Computed values

rhombohedral HfMoNb6Ti2 [R-3m] by r²SCAN → formation energy per atom 0.1 eV atom⁻¹
ScCuAl4 [I4/mmm] by r²SCAN → formation energy per atom -0.4 eV atom⁻¹
KAsP2O7 [P-1] by r²SCAN → formation energy per atom -2.1 eV atom⁻¹
orthorhombic CuGaS2 (copper gallium sulfide) [Pca2_1] by r²SCAN → formation energy per atom -0.7 eV atom⁻¹
orthorhombic GeNi2Sr [Pmmn] by r²SCAN → formation energy per atom -0.4 eV atom⁻¹
trigonal Bi5Ca [P-3m1] by r²SCAN → formation energy per atom -0.1 eV atom⁻¹
monoclinic Sb2Te7 [C2/m], no spin by rev-vdW-DF2 → formation energy per atom 0.0 eV atom⁻¹
hexagonal CuO2Y [P-6m2] by r2SCAN+U → formation energy per atom -2.5 eV atom⁻¹
tetragonal Al14SiTa2Zn3 [P4/mmm] by r²SCAN → formation energy per atom 0.0 eV atom⁻¹
hexagonal C2MoNSc2 [P6_3/mmc] by r²SCAN → formation energy per atom -1.0 eV atom⁻¹
PdPt3S4 [P42/m] by r²SCAN → formation energy per atom -0.5 eV atom⁻¹
orthorhombic CuKP4Zn [F222] by HSE06 → formation energy per atom -0.3 eV atom⁻¹
monoclinic B5O26P6PtV [P2] by r²SCAN → formation energy per atom -2.3 eV atom⁻¹
SbNOF6 [R3] by r2SCAN+rVV10 → formation energy per atom -1.9 eV atom⁻¹
V2RuSi [F-43m] by r²SCAN → formation energy per atom -0.5 eV atom⁻¹
rhombohedral GeSc2SeTe3 [R3m] by r²SCAN → formation energy per atom -1.1 eV atom⁻¹
trigonal GaIrSe3 [P-3m1] by r2SCAN+rVV10 → formation energy per atom -0.5 eV atom⁻¹
cubic TaF3 (tantalum trifluoride) [Pm-3m] by LDA → formation energy per atom -2.6 eV atom⁻¹
Sr2Ca2Dy2NiAl2O11 [C2/m] by r²SCAN → formation energy per atom -3.2 eV atom⁻¹
orthorhombic Ag3Au3In [Imm2] by r²SCAN → formation energy per atom -0.1 eV atom⁻¹
monoclinic GeSeSnTe [P2_1/m] by r2SCAN+rVV10 → formation energy per atom -0.2 eV atom⁻¹
Ta7MnFe8Sb7Te [F-43m] by r²SCAN → formation energy per atom -0.1 eV atom⁻¹
BeB10C4 [C2] by r2SCAN+rVV10 → formation energy per atom 0.0 eV atom⁻¹
Ca3Sc2S5 [R-3m] by r2SCAN+rVV10 → formation energy per atom -2.3 eV atom⁻¹
cubic Be4CoCu3 [Im-3m] by r²SCAN → formation energy per atom -0.2 eV atom⁻¹
hexagonal AgAu3P4Si4 [P6_3mc] by r²SCAN → formation energy per atom -0.2 eV atom⁻¹
orthorhombic B6CuSeTe [Aea2] by r²SCAN → formation energy per atom -0.2 eV atom⁻¹
tetragonal NiPt3S4 [P4_2/m] by r²SCAN → formation energy per atom -0.5 eV atom⁻¹
ilmenite-type MgGeO3 [R-3] by r²SCAN → formation energy per atom -2.3 eV atom⁻¹; vs measured: MgGeO3 (phase not stated): formation enthalpy -1208.3 kJ/mol (298 K)
tetragonal SbPO4 (antimony phosphate) [I4_1/amd] by r²SCAN → formation energy per atom -1.9 eV atom⁻¹
trigonal Ca2N2Y [P-3m1] by r²SCAN → formation energy per atom -1.3 eV atom⁻¹
tetragonal BiSbTh [I4/mmm] by r2SCAN+rVV10 → formation energy per atom -0.8 eV atom⁻¹